## Mg2AlGa3Te8 (C2)
hybrid DFT (HSE06) results
cell volume per atom: 32.7 Å^3/atom